{"compound": "rubidium platinum selenide (Rb2Pt3Se4)", "space_group": "No. 69", "method": "DFT-HSE06", "theoretical maximum bandgap in the neighbourhood of the Fermi energy [eV]": 2.025, "theoretical ε(lowest unoccupied) − ε(highest occupied) [eV]": 2.025}